Computed values

Formula	Space group	Theory	L* (CIELAB colour)	CIELAB red-green coordinate a*	CIE 1976 b* coordinate	CIE 1976 a,b chroma
Zr₄CuP	P4/mcc	r²SCAN	81	-2	7	8
ZrNbAg₂Ge₄	P4mm	r²SCAN	81	1	4	5
LaRh₆As₄	P6̄m2	r²SCAN	78	-4	3	5
LaMgAl₄	P6/mmm	r²SCAN	84	2	1	3
Ca₅Rh₂Zn₅	C2/m	r²SCAN	80	0.00	3	3
MgHf₂Zr₃N₆	C2/m	r²SCAN	87	-8	43	44
V₃Mn₄Al	Pmmm	r²SCAN	76	2	1	2
Sr₂PdPt₃Sb₄	P4̄m2	r²SCAN	72	5	11	12
Ti4VSi3	I4/mcm	r²SCAN	75	0.00	-2	2
SrCa₂MgNi	P4/mmm	r²SCAN	80	2	2	2
MgPd₆Au₂	C2/m	r²SCAN	83	1	4	4
AuTa₂S₄	Imm2	r²SCAN	60	7	-1	7
Sr2Pt3CuGa4	P-4m2	r²SCAN	83	1	3	3
Sr₂Pt₄AuSn₃	P4̄m2	r²SCAN	77	1	3	3
YAu₂Zn₄	P4₂/mnm	r²SCAN	83	1	0.00	1
TaTcSi	P6̄2m	r²SCAN	78	-2	1	3
NiAs-type ScTe	P63/mmc	r²SCAN+rVV10	55	7	-3	7
LaNi₂GeP	I4mm	r²SCAN	74	-1	10	10
Ca₄NiZn₃	Pmm2	r²SCAN	85	0.00	5	5
YPt2In7	I4/mmm	r²SCAN	83	-1	5	5
Sc3Zr3TiN8	R-3m	r²SCAN	58	-2	-13	13
CeIrAlH2	P63/mmc	r²SCAN	68	4	16	17
Ho₂NiSn₆	Cmmm	r²SCAN	80	2	4	4
CaPd₃Au	Imma	r²SCAN	80	-2	5	5